Calculated properties

4H-carborundum (P6_3mc, #186), sulfur–nitrogen defect pair (S_C–N_i), 4H polytype, charge 0, spin 1/2, on the hexagonal site of C, about C1 symmetry, nucleus: C with 4 Si at 1.84 to 1.90 Å, 1.88 Å from the atom with the most spin by PBEsol on HSE06 geometries (remark: this charge is never the stable one) => ¹³C isotropic hyperfine parameter a_iso 53.6 MHz, dipolar part of the ¹³C hyperfine interaction, (A∥ − A_iso)/2 2.50 MHz, Voronoi atomic spin population ρ 0.037 electrons
C (Fd-3m), In on C's site, charge 0, spin 1/2, about C3v symmetry, nucleus: C with 4 C at 1.52 to 1.55 Å, 2.27 Å from the atom with the most spin, mean of 3 alike by r2SCAN on HSE06 geometries (remark: in a test radical the isotropic part was over 25% off the all-electron value) => ¹³C isotropic hyperfine parameter a_iso 31.2 MHz, dipolar part of the ¹³C hyperfine interaction, (A∥ − A_iso)/2 5.79 MHz